DFT results

DFT (PBE) gives cubic Sn3C5 (P-43m) (remark: without LO-TO splitting) a highest phonon wavenumber at q = 0 (without LO–TO splitting) of 654 cm^-1.

DFT (PBE) gives hexagonal SbInS2 (P-6m2) an enthalpy of formation of -0.04 eV/atom.

HSEsol gives monoclinic ordered Ge0.375Si0.625 (Pm) (uniaxial strain ∥ [100]: -2.4%, transverse dimensions constant) a computed band gap of 0.51 eV.

MACE-MPA-0 (machine-learned potential) predicts that orthorhombic Ru3NbO8 (Cmmm) has an enthalpy of formation of -1.54 eV/atom.

WC gives Ru3Ir (Pmm2) (+1.5% biaxial strain in the (010) plane, other dimensions held) a computed band gap of 0.00 eV.

DFT (PBE) gives rhombohedral ordered ScGa0.5Al0.5O3 (R3) a conduction-band effective mass of 2.76 m₀.

r2SCAN meta-GGA predicts that Au4N3Br3 (C2) has a computed direct band gap of 0.456 eV.

DFT (PBEsol) gives monoclinic ordered Hf0.5Ti0.5VN2 (P2/m) (biaxially strained by +2% in the (001) plane) a unit cell dimension a of 5.231 Å, a lattice parameter b of 3.065 Å, a lattice parameter c of 5.134 Å, a density of 8.271 g/cc, a mean nearest-neighbor separation of 2.106 Å and a smallest first-neighbour distance of vanadium of 2.080 Å.

r2SCAN meta-GGA predicts that hexagonal ReO3 (P6322) (biaxially strained by +3% in the (0001) plane) has a lowest q = 0 optical phonon frequency ν_opt (minus sign if imaginary) of 208.3 cm^-1.

MACE-MPA-0 (machine-learned potential) predicts that PtCu5Sn6 (C2/m) (+3% biaxial strain in the (001) plane) has a strain energy of 11.44 meV atom⁻¹ and a mean biaxial stress (tension positive) of 2.956 GPa.

MS2 predicts that tetragonal SnPbO3 (I4/m) (remark: doubtful: it includes the strain energy of another functional's geometry) has an enthalpy of formation of -1.52 eV/atom.

DFT-LDA predicts that trigonal Ge2Ni2O5 (P-3m1) (remark: doubtful: it includes the strain energy of another functional's geometry) has an enthalpy of formation of -0.95 eV/atom.